DFT results

- maricite-type AgMnVO4: r2SCAN+U spin-spiral stabilization energy relative to the most stable collinear configuration 0.0 meV per magnetic atom, fractional lowering of the spin-twist energy by competing exchange 100 %, angular deviation δθ from collinearity for the nearest twisted spin pair in the magnetic spiral 0.00 degrees, spin-spiral rotation angle per unit length 0 ° per nm
- AgNiFeSnO5 (Pmn21): r2SCAN+U spin-spiral stabilization energy relative to the most stable collinear configuration 5.7 meV per magnetic atom, spin-spiral rotation angle per unit length 295 ° per nm, spin-spiral period length 2π/q 12 Å, angular deviation δθ from collinearity for the nearest twisted spin pair in the magnetic spiral 85 degrees
- Au3F8 (#14): r2SCAN+rVV10 spin-spiral stabilization energy relative to the most stable collinear configuration 0.0 meV per magnetic atom, angular deviation δθ from collinearity for the nearest twisted spin pair in the magnetic spiral 0.00 degrees, spin-spiral rotation angle per unit length 0 ° per nm
- HfFe4Si2 (#58): r2SCAN spin-spiral stabilization energy relative to the most stable collinear configuration 0.0 meV per magnetic atom, spin-spiral rotation angle per unit length 0 ° per nm, angular deviation δθ from collinearity for the nearest twisted spin pair in the magnetic spiral 0.00 degrees
- vanadium(IV) oxide (#128): r2SCAN+U spin-spiral stabilization energy relative to the most stable collinear configuration 0.0 meV per magnetic atom, spin-spiral rotation angle per unit length 0 ° per nm, angular deviation δθ from collinearity for the nearest twisted spin pair in the magnetic spiral 0.00 degrees, fractional lowering of the spin-twist energy by competing exchange 5 %
- Lu4Cu4Mn3FeSc4O20 (#6): r2SCAN+U spin-spiral stabilization energy relative to the most stable collinear configuration 2.4 meV per magnetic atom, angular deviation δθ from collinearity for the nearest twisted spin pair in the magnetic spiral 82 degrees
- CoFeIn2AlO7 (#186): r2SCAN+U spin-spiral stabilization energy relative to the most stable collinear configuration 7.6 meV per magnetic atom, spin-spiral rotation angle per unit length 726 ° per nm, spin-spiral period length 2π/q 5 Å, angular deviation δθ from collinearity for the nearest twisted spin pair in the magnetic spiral 60 degrees
- CuPtO2 (#98): r2SCAN+U spin-spiral stabilization energy relative to the most stable collinear configuration 0.0 meV per magnetic atom, spin-spiral rotation angle per unit length 0 ° per nm, angular deviation δθ from collinearity for the nearest twisted spin pair in the magnetic spiral 0.00 degrees
- Sc2Co3Si5 (#15): r2SCAN spin-spiral stabilization energy relative to the most stable collinear configuration 0.0 meV per magnetic atom, angular deviation δθ from collinearity for the nearest twisted spin pair in the magnetic spiral 0.00 degrees, spin-spiral rotation angle per unit length 0 ° per nm
- MnFeSi (Pnma): r2SCAN spin-spiral stabilization energy relative to the most stable collinear configuration 0.0 meV per magnetic atom, spin-spiral rotation angle per unit length 0 ° per nm, angular deviation δθ from collinearity for the nearest twisted spin pair in the magnetic spiral 0.00 degrees, fractional lowering of the spin-twist energy by competing exchange 10 %
- CoIr (#141): r2SCAN spin-spiral stabilization energy relative to the most stable collinear configuration 5.5 meV per magnetic atom, spin-spiral rotation angle per unit length 369 ° per nm, spin-spiral period length 2π/q 10 Å, angular deviation δθ from collinearity for the nearest twisted spin pair in the magnetic spiral 68 degrees
- Gd2NiO4 (#139): r2SCAN+U spin-spiral stabilization energy relative to the most stable collinear configuration 0.0 meV per magnetic atom, fractional lowering of the spin-twist energy by competing exchange 100 %, angular deviation δθ from collinearity for the nearest twisted spin pair in the magnetic spiral 0.00 degrees, spin-spiral rotation angle per unit length 0 ° per nm